Calculated properties

## Ba4O3 (space group P-43m), F on O's site, in the growth that favours it most
r²SCAN+rVV10 with HSE06 band edges results
E$_{form}$ at the VBM (q = +1): -0.01 eV
E$_{form}$ at the VBM (q = 0): 0.28 eV
E$_{form}$ at the VBM (q = -2): 1.29 eV